crystal & space group & theory & states at Fermi level with spin-orbit coupling [per eV per atom] \\
\hline
intermetallic BaAlSn$_3$ & No. 63 & r2SCAN & 0.35 \\
Ni3PtGa3Al & R3 & r2SCAN & 0.28 \\
Co$_2$MnTe$_6$ (cobalt manganese telluride) & No. 12 & r2SCAN+rVV10 & 0.35 \\
intermetallic Y$_5$Sn$_{13}$ & No. 71 & r2SCAN & 0.36 \\